First-principles data

| Compound | Space group | Method | Result |
|---|---|---|---|
| ScOsO4 | I41md | r²SCAN | maximal altermagnetic spin-splitting energy 0.63 eV; average altermagnetic spin splitting 0.144 eV |
| Na4Ni3AuF12 | P21/c, No. 14 | r²SCAN | maximal altermagnetic spin-splitting energy 0.17 eV; average altermagnetic spin splitting 0.019 eV; energy of the lowest non-altermagnetic order relative to the lowest altermagnetic order 13.2 meV per magnetic atom |
| CsAg2F5 | C2/c, No. 15 | r²SCAN | maximal altermagnetic spin-splitting energy 0.24 eV; average altermagnetic spin splitting 0.040 eV; energy of the lowest non-altermagnetic order relative to the lowest altermagnetic order 4.8 meV per magnetic atom |
| Sr2N3H | I41md, No. 109 | r²SCAN | maximal altermagnetic spin-splitting energy 0.43 eV; average altermagnetic spin splitting 0.072 eV; energy of the lowest non-altermagnetic order relative to the lowest altermagnetic order 45.9 meV per magnetic atom |
| MnTiO3 | R3c | r2SCAN+U | maximal altermagnetic spin-splitting energy 0.09 eV; average altermagnetic spin splitting 0.018 eV; energy of the lowest non-altermagnetic order relative to the lowest altermagnetic order 1.1 meV per magnetic atom |
| Fe2SiO5 | I41/amd, No. 141 | r²SCAN | maximal altermagnetic spin-splitting energy 0.53 eV; average altermagnetic spin splitting 0.098 eV; energy of the lowest non-altermagnetic order relative to the lowest altermagnetic order 10.6 meV per magnetic atom |
| norbergite-type Fe3BO6 | - | r2SCAN+U | maximal altermagnetic spin-splitting energy 0.19 eV; average altermagnetic spin splitting 0.027 eV; energy of the lowest non-altermagnetic order relative to the lowest altermagnetic order 5.1 meV per magnetic atom |
| SrCu2(BO3)2 | I-42m | r2SCAN+U | maximal altermagnetic spin-splitting energy 0.18 eV; average altermagnetic spin splitting 0.045 eV; energy of the lowest non-altermagnetic order relative to the lowest altermagnetic order 0.2 meV per magnetic atom |
| dysprosium orthochromite (DyCrO3) | R3c, No. 161 | r2SCAN+U | maximal altermagnetic spin-splitting energy 0.14 eV; energy of the lowest non-altermagnetic order relative to the lowest altermagnetic order 9.0 meV per magnetic atom |
| CeFeC2 | Cc | r²SCAN | maximal altermagnetic spin-splitting energy 0.59 eV; average altermagnetic spin splitting 0.090 eV; energy of the lowest non-altermagnetic order relative to the lowest altermagnetic order 19.0 meV per magnetic atom |
| Li2NiGeO4 | Imma, No. 74 | r2SCAN+U | maximal altermagnetic spin-splitting energy 0.39 eV; average altermagnetic spin splitting 0.060 eV; energy of the lowest non-altermagnetic order relative to the lowest altermagnetic order 33.6 meV per magnetic atom |
| iron monoxide (FeO) | P42/mmc, No. 131 | r2SCAN+U | maximal altermagnetic spin-splitting energy 1.90 eV; average altermagnetic spin splitting 0.632 eV; energy of the lowest non-altermagnetic order relative to the lowest altermagnetic order 3.4 meV per magnetic atom |